First-principles data

When the reaction H(g) → H(surface) on H-adsorbed NiSi(010) (7.1 atoms/nm² on the bare surface, Pnma setting with b shortest) (simulation cell with a 1.13 nm² cross-section parallel to the surface) is calculated with r2SCAN+rVV10 (remark: not checked against measurements; a rebuilt layer, which a real surface needn't reach; the starting surface has a lower form), the mean reaction energy (from zero up to this coverage) is -2.88 eV.
We ran B2GP-PLYP-D3(BJ)//ωB97X-D3(BJ) on cleavage of the SnH2–vinyl bond upon electron attachment to the isolated molecule to give SnH2 and the C2H3⁻ anion (remark: not checked against measurements) and found that its thermochemical threshold energy at 0 K is 1.48 eV.
When a tungsten substitutional on yttrium in cubic Y2O3 (8a site, CN = 6 (O), d_avg = 2.28 Å) is calculated with r²SCAN (remark: the spin is unsure), the unpaired electrons (charge +3) is 0.0, the unpaired electrons (charge +2) is 1, the unpaired electrons (charge +1) is 2, the unpaired electrons (charge 0) is 3, the unpaired electrons (charge -1) is 2 and the local moment on the W atom (charge +2, in its PAW sphere) is 0.82 μB.
When an intermediate in the gas-phase ligand-exchange reaction WOCl4 + AlH(CH3)2 → WH(O)Cl3 + Al(CH3)2Cl (S = 0, new bonds formed and old bonds not yet broken) is calculated with ωB97X-V, the W-Cl distance (bond that the reaction breaks) is 2.58 Å, the W-Cl Mayer bond order (bond that the reaction breaks) is 0.48, the Al-H distance (bond that the reaction breaks) is 1.84 Å, the Al-H Mayer bond order (bond that the reaction breaks) is 0.27, the W-H distance (bond that the reaction forms) is 1.78 Å and the W-H Mayer bond order (bond that the reaction forms) is 0.63.
We ran r²SCAN on a Ga vacancy near the interface of Al2O3 on GaN(0001) (interface 2: N-polar GaN(000-1) against Al2O3, site 1.6 Å into GaN with 4 N neighbours) (remark: one site in one model; the same calculation in HSE06 missed its lab check) and found that its effective correlation energy U (charge -1) is 0.58 eV.
We ran RPBE//rev-vdW-DF2 on scission of surface-bound Al(CH3)2Cl into surface-bound Al(CH3)Cl and CH3 on the Al/Ir termination of IrAl(110) (remark: only an estimate, as no saddle converged) and found that its activation barrier from the adsorbed reactant is 0.04 eV and its energy of the transition state relative to the gas-phase reactant is -0.83 eV.
When polar orthorhombic (Pca21) Hf0.5Zr0.5O2 with Ge on 6.25% of the cation sites ((111) film at +2% biaxial strain, one quasi-random Hf15Zr15Ge2O64 cell, uniform polarization reversal with oxygen crossing the cation planes, through Pbcm) is calculated with HSE06 on r2SCAN+rVV10 geometries (remark: not checked against measurements), the switching barrier is 227.9 meV per formula unit.
When a ferroelectric o-phase (Pca21) Hf0.5Zr0.5O2 (001) layer between two grounded W (110) contacts (8 cation planes thick, ordered alloy, bcc W strained to fit the film, abrupt single-domain model, polarization counted from cubic fluorite, with 1/2 F added for each outermost cation at its top interface, polarized away from the top interface, at the interface that the polarization points away from) is calculated with r2SCAN+rVV10 (remark: not checked against measurements), the areal density of contacts from the film's O to the electrode's W is 17.7 per nm², the shortest length of contacts from the film's O to the electrode's W is 2.00 Å, the mean length of contacts from the film's O to the electrode's W is 2.16 Å, the areal density of contacts from the film's F to the electrode's W is 3.8 per nm², the shortest length of contacts from the film's F to the electrode's W is 2.16 Å and the mean length of contacts from the film's F to the electrode's W is 2.21 Å.
When GaP (F-43m, #216) (under uniaxial tension along [100], all other stress components relaxed) is calculated with r²SCAN, the Young's modulus (at small strain) is 105 GPa.
When Ta in place of one Cu atom 3.6 Å below the Cu(100) surface is calculated with r2SCAN+rVV10 on rescaled rev-vdW-DF2 geometries (remark: the same calculation in rev-vdW-DF2 missed its lab check on pure metals), the substitution energy (Ta taken from solid Ta, Cu returned to solid Cu) is 1.33 eV and the segregation energy (from the like site 5.4 Å deep, negative if this site is favored) is 0.11 eV.
We ran RPBE//r2SCAN+rVV10 on GaN(0001), with OH on three in four of the top Ga atoms and H2O on the rest, after adsorbing 7.6 HF per nm² (1.05 nm² cell) (remark: a rebuilt layer, which a real surface needn't reach; the polar slab has an unscreened field; the starting surface has a lower form) and found that its shift of the vacuum level from the unmodified surface (against the potential deep in the slab) is 0.82 eV.
We ran r²SCAN on an O atom (bonded to 2 In and 1 Zn at 1.96 to 2.08 Å) in amorphous In-Ga-Zn oxide (In:Ga:Zn = 4:2:3) (defect-free, quenched sample 5) (remark: such values missed their lab check; a learned potential made the glass) and found that its quadrupole coupling C_Q of ¹⁷O is 3.74 MHz and its field-gradient asymmetry η is 0.50.
We ran CCSD(T)//ωB97X-D3(BJ) on the gas-phase dissociation GaMe2(CF3) → GaMe(CF3) + CH3 (remark: not checked against measurements) and found that its bond dissociation energy at 0 K is 3.31 eV.
We ran PBEsol on a single Co atom adsorbed on clean GaAs(110) (incl. any reaction with the surface) (remark: the same calculation in r2SCAN+rVV10 missed its lab check; it reacts with the surface, and a lower structure may well be missing) and found that its binding energy against the free atom (positive if bound) is 4.06 eV.
We ran rev-vdW-DF2//r2SCAN+rVV10 on the reaction Ru(PhEt)(Et-chd) → Ru(PhEt)* + Et-chd (Ru(PhEt)(Et-chd) = (1-ethyl-1,4-cyclohexadiene)(ethylbenzene)ruthenium) at a full inhibitor layer of trimethoxy(propyl)silane (bound by Si(nPr)(OMe)3 + H* → SiC5H13O2* + CH4O; 2.8 per nm²), less one molecule per cell, on a-SiO2 slab with 4.1 surface OH per nm² (cell footprint 1.45 nm²) (remark: not checked against measurements; one patch of a glass that a learned potential made; the slab has a lower form) and found that its reaction energy (from the separated reactants to the separated products) is 2.82 eV.
We ran RPBE on rescaled rev-vdW-DF2 geometries on substitutional Ru at the Cu site 3.5 Å below the Al-terminated θ-CuAl2(001) surface (remark: the same calculation in rev-vdW-DF2 missed its lab check on pure metals) and found that its substitution energy (Ru taken from solid Ru, Cu returned to solid Cu) is -1.04 eV.
We ran r2SCAN molecular dynamics on the recoil ejection of Al from the surface of pristine Al(100) (kick 50° from the outward normal at a random open azimuth to the Al atom, which has 8 Al-Al bonds to the surface and is outermost, 1.27 nm² cell at 0 K) (remark: this method missed its lab check on differences between elements' cohesive energies; it passes close to another atom) and found that its threshold recoil energy is 7.74 eV and its ratio of the threshold recoil energy to the frozen-atom removal energy is 1.84.
We ran CCSD(T)//PBE0-D3(BJ) on the gas-phase reaction InMe2(iBu) → InMe2 + iBu (remark: not checked against measurements) and found that its bond dissociation enthalpy at 298 K is 256.7 kJ/mol.
When gaseous V(O)H⁻ (quartet, anion of: hydridooxovanadium) is calculated with ωB97X-D3(BJ), the Hirshfeld charge on the V atom is -0.20 e, the Hirshfeld charge on the O atom is -0.53 e, the Hirshfeld charge on the H atom is -0.27 e, the Hirshfeld spin population on the V atom is 3.07, the Hirshfeld spin population on the O atom is -0.10 and the Hirshfeld spin population on the H atom is 0.02.
When the band of the symmetric C-H stretch of CH3 bonded to N (3 modes per cell) at the reacting site after the step Si-H* + Hf(NEtMe)4 → Si-Hf(NEtMe)3* + HNEtMe on H-passivated Si(111) surface with one H bonded to each top-layer Si (cell covering 1.2 square nanometres) is calculated with r2SCAN+rVV10 (remark: not checked against measurements; this method's intensities are noisy on Si and Ge, and weak ones by twofold or more; the product may have lower forms), the infrared intensity (per cell, field normal to the surface) is 3.8 km/mol.
When monoclinic (P21/c) ZrO2 with Mg on 3.12% of the cation sites and compensating vacancies on 1.56% of the O sites (stress-free, one quasi-random Zr31MgO63 cell) is calculated with LDA (remark: not checked against measurements), the shortest edge of the pseudocubic cell is 5.093 Å, the middle edge of the pseudocubic cell is 5.164 Å and the longest edge of the pseudocubic cell is 5.248 Å.
We ran HSE06 on r2SCAN geometries on a Ga atom (bonded to 4 O; 3.35 Å from the defect) at an O vacancy (charge 0; the missing O was bonded to 3 Ga; nearest metals Ga at 1.4 Å, Ga at 1.6 Å, Ga at 2.3 Å, Ga at 3.4 Å and Zn at 3.4 Å) in amorphous oxide of Ga and Zn in the atomic ratio 2:1 (remark: such values missed their lab check; a learned potential made the glass) and found that its quadrupole coupling C_Q of ⁷¹Ga is 18.7 MHz.
When antipolar orthorhombic (Pbca) Hf0.5Zr0.5O2 with Al on 6.25% of the cation sites and compensating vacancies on 1.56% of the O sites (clamped to the polar phase's (001) plane at +2% biaxial strain, in its own lowest orientation, one quasi-random Hf15Zr15Al2O63 cell) is calculated with LDA (remark: not checked against measurements), the shortest edge of the pseudocubic cell is 4.874 Å, the middle edge of the pseudocubic cell is 5.077 Å and the longest edge of the pseudocubic cell is 5.282 Å.
When Ti-substituted Pca2₁ ZrO2, 12.5% of cation sites (σ = 0, Zr28Ti4O64 SQS (one configuration), homogeneous P reversal through P4_2/nmc) is calculated with r²SCAN (remark: not checked against measurements), the switching barrier is 33.8 meV per formula unit, the energy of the reversed state relative to the start, with the dopants left in place is 5.6 meV per formula unit and the spontaneous polarization (half the charge switched along c) is 46.9 μC/cm².